| Formula | System | Theory | Remark | Log10 of the uptake rate on W(110) over that on Si3N4 (250 °C) | Log10 of the uptake rate on W(110) over that on Si3N4 (400 °C) | Log10 of the uptake rate on W(110) over that on Si3N4 (550 °C) |
|---|---|---|---|---|---|---|
| W(110) (bare) against a-Si₃N₄ terminated by NH₂ at 4.3 per nm² and NH at 4.3 per nm² | initial uptake of MoCl5 after the inhibitor aniline (100 Pa; a full layer wherever it stays), P_prec = 10 Pa | transition-state theory on optB88-vdW//r²SCAN+rVV10 (no better than guessing on published processes) | r2SCAN+rVV10 missed its lab check on sticking probabilities; first steps on ideal surfaces, not a film's selectivity; one patch of a glass that a learned potential made; the slab has a lower form; this approach missed its lab check on selectivity; uptake on Si3N4 may be too high; uptake on W(110) may be too high | 0.0 | 0.0 | 0.4 |